| Formula | Space group | Method | Result | experiment |
|---|---|---|---|---|
| CdZnIn4Se8 | #216 | r2SCAN+rVV10 | density 5.91 g cm⁻³; E_coh 3.22 eV atom⁻¹ | - |
| YSb3S4Br4 | #6 | r2SCAN | density 4.46 g cm⁻³; E_compound − E_competing phases 41 meV atom⁻¹; E_coh 3.33 eV atom⁻¹ | - |
| Ir2BeSi | #225 | r2SCAN | density 14.80 g cm⁻³; E_compound − E_competing phases 63 meV atom⁻¹; E_coh 6.36 eV atom⁻¹; DOS at the Fermi level 0.27 per eV per atom | - |
| BaIn2Te2 | #25 | r2SCAN+rVV10 | density 5.26 g cm⁻³; E_coh 3.42 eV atom⁻¹; DOS at the Fermi level 0.031 per eV per atom | - |
| CdGeN2 | #122 | r2SCAN | density 6.78 g cm⁻³; E_compound − E_competing phases 10 meV atom⁻¹; E_coh 3.73 eV atom⁻¹ | - |
| ordered Ge0.4375Si0.5625 | #1 | r2SCAN | density 3.73 g cm⁻³; E_compound − E_competing phases 8 meV atom⁻¹; E_coh 4.32 eV atom⁻¹ | - |
| RuPt | #166 | r2SCAN | density 17.02 g cm⁻³; E_compound − E_competing phases 26 meV atom⁻¹; DOS at the Fermi level 0.86 per eV per atom | - |
| Nb16InPbSi6C8 | #187 | r2SCAN | density 7.43 g cm⁻³; E_coh 6.67 eV atom⁻¹; DOS at the Fermi level 0.354 per eV per atom | - |
| LiCuO2 | C2/c | r2SCAN+U | density 4.67 g cm⁻³; E_compound − E_competing phases 25 meV atom⁻¹ | - |
| CuSbSe | #31 | r2SCAN | density 6.84 g cm⁻³; E_compound − E_competing phases 59 meV atom⁻¹; DOS at the Fermi level 0.33 per eV per atom | - |
| Bi3CuW3TeO16 | #1 | r2SCAN | density 8.13 g cm⁻³; E_compound − E_competing phases 23 meV atom⁻¹; E_coh 5.20 eV atom⁻¹ | - |
| LuSc5WN8 | Immm | r2SCAN | density 6.35 g cm⁻³; E_compound − E_competing phases 74 meV atom⁻¹; E_coh 6.48 eV atom⁻¹ | - |
| SrO2 | #15 | r2SCAN | density 4.42 g cm⁻³; E_coh 4.58 eV atom⁻¹ | SrO2 (tetragonal, I4/mmm): density 4.78 g/cm³ (298 K) |
| ScInSe3 | #160 | r2SCAN+rVV10 | density 5.27 g cm⁻³; E_compound − E_competing phases 53 meV atom⁻¹; E_coh 4.25 eV atom⁻¹ | - |
| Tl3Y3WO12 | #146 | r2SCAN | density 7.99 g cm⁻³; E_compound − E_competing phases 18 meV atom⁻¹; E_coh 5.55 eV atom⁻¹ | - |
| Ba5In2Hf2O11F2 | #139 | r2SCAN | density 7.14 g cm⁻³; E_coh 5.94 eV atom⁻¹ | - |
| ZnBeGe2N4 | I-4 | r2SCAN | density 5.59 g cm⁻³; E_compound − E_competing phases 38 meV atom⁻¹; E_coh 4.54 eV atom⁻¹ | - |
| Cu2MgSnTe4 | I-42m | r2SCAN+rVV10 | density 5.49 g cm⁻³; E_compound − E_competing phases 28 meV atom⁻¹; E_coh 3.30 eV atom⁻¹ | - |
| Cs2Cu2HgSeS2 | #51 | r2SCAN+rVV10 | density 4.37 g cm⁻³; E_coh 3.06 eV atom⁻¹ | - |
| NbSn2 | #140 | r2SCAN | density 8.13 g cm⁻³; E_compound − E_competing phases 40 meV atom⁻¹; E_coh 4.35 eV atom⁻¹; DOS at the Fermi level 0.64 per eV per atom | NbSn2 (Fddd): density 8.08 g/cm³ |
| AgIn15Sn16O56 | #148 | r2SCAN | density 7.14 g cm⁻³; E_coh 4.56 eV atom⁻¹ | - |
| NbRh4Be3 | #123 | r2SCAN | density 9.13 g cm⁻³; E_compound − E_competing phases -28 meV atom⁻¹; E_coh 5.60 eV atom⁻¹; DOS at the Fermi level 0.20 per eV per atom | - |
| KGeTaO5 | P-1 | r2SCAN | density 5.77 g cm⁻³; E_compound − E_competing phases 19 meV atom⁻¹; E_coh 5.86 eV atom⁻¹ | - |
| KNa3Li2Sb2 | R-3m | r2SCAN+rVV10 | density 3.16 g cm⁻³; E_compound − E_competing phases 39 meV atom⁻¹; E_coh 2.25 eV atom⁻¹ | - |
| Ti15TeO32 | #6 | r2SCANh | density 4.06 g cm⁻³; E_compound − E_competing phases 37 meV atom⁻¹ | - |
| Ta9In3N4 | #193 | r2SCAN | density 13.75 g cm⁻³; E_coh 6.86 eV atom⁻¹; DOS at the Fermi level 0.26 per eV per atom | - |
| CsBa2TaNb2O10 | P4/mmm | r2SCAN | density 6.21 g cm⁻³; E_compound − E_competing phases -7 meV atom⁻¹; E_coh 6.47 eV atom⁻¹ | - |
| La2Rh2In | #127 | r2SCAN | density 8.50 g cm⁻³; E_compound − E_competing phases 37 meV atom⁻¹; E_coh 5.01 eV atom⁻¹; DOS at the Fermi level 0.56 per eV per atom | - |
| ScNbO4 | C2/m | PBEsol | density 4.12 g cm⁻³; E_compound − E_competing phases 13 meV atom⁻¹ | - |
| Mg22SnTe24 | #38 | r2SCAN+rVV10 | density 3.90 g cm⁻³; E_compound − E_competing phases 22 meV atom⁻¹; E_coh 3.16 eV atom⁻¹ | - |
| KAgTeS3 | #14 | r2SCAN+rVV10 | density 3.96 g cm⁻³; E_compound − E_competing phases -10 meV atom⁻¹; E_coh 3.13 eV atom⁻¹ | - |
| Be3GePN5 | #33 | r2SCAN | density 3.99 g cm⁻³; E_compound − E_competing phases 10 meV atom⁻¹; E_coh 5.26 eV atom⁻¹ | - |